## alpha-NaHg
r²SCAN results
CIE 1976 lightness: 84
a*: 8
b* coordinate in CIELAB colour space: 40
C*ab: 41

## Sc₂RuIn₂ in I4/mmm
r²SCAN results
CIE 1976 lightness: 85
a*: -1
b* coordinate in CIELAB colour space: 4
C*ab: 5

## Y₈PtGa₂ in C2/m
r²SCAN results
CIE 1976 lightness: 78
a*: 2
b* coordinate in CIELAB colour space: 5
C*ab: 6

## FeZn in Pmma
r²SCAN results
CIE 1976 lightness: 80
a*: -2
b* coordinate in CIELAB colour space: 6
C*ab: 6

## GeIrTe₄ in C2/m
r²SCAN+rVV10 results
CIE 1976 lightness: 79
a*: 2
b* coordinate in CIELAB colour space: 3
C*ab: 3

## Y₃Ni₅Si in Imma
r²SCAN results
CIE 1976 lightness: 77
a*: 2
b* coordinate in CIELAB colour space: 4
C*ab: 4

## BaY4Au5 in P4/mmm
r²SCAN results
CIE 1976 lightness: 69
a*: 8
b* coordinate in CIELAB colour space: 7
C*ab: 11

## Y₄AlGe₃ in Pmm2
r²SCAN results
CIE 1976 lightness: 71
a*: -3
b* coordinate in CIELAB colour space: -2
C*ab: 3

## ZrAl₂Ge in I4/mmm
r²SCAN results
CIE 1976 lightness: 81
a*: 0.00
b* coordinate in CIELAB colour space: -1
C*ab: 1

## TaMoIr₆ in P-6m2
r²SCAN results
CIE 1976 lightness: 82
a*: 0.00
b* coordinate in CIELAB colour space: -1
C*ab: 1

## Au₄BiSb₃ in Pm-3m
r²SCAN results
CIE 1976 lightness: 91
a*: 0.00
b* coordinate in CIELAB colour space: -4
C*ab: 4

## LaPdCuSi₂ in I-4m2
r²SCAN results
CIE 1976 lightness: 72
a*: 0.00
b* coordinate in CIELAB colour space: 2
C*ab: 2

## Ra4AsBr4 in C2/m
r²SCAN+rVV10 results
CIE 1976 lightness: 41
a*: -7
b* coordinate in CIELAB colour space: -5
C*ab: 9

## Cu₄AgAu in F-43m
r²SCAN results
CIE 1976 lightness: 85
a*: -4
b* coordinate in CIELAB colour space: 3
C*ab: 5

## LaCu₅P₃ in Cmcm
r²SCAN results
CIE 1976 lightness: 76
a*: -4
b* coordinate in CIELAB colour space: 2
C*ab: 5

## BaAu₄Ge₂ in C2/m
r²SCAN results
CIE 1976 lightness: 79
a*: -2
b* coordinate in CIELAB colour space: 5
C*ab: 5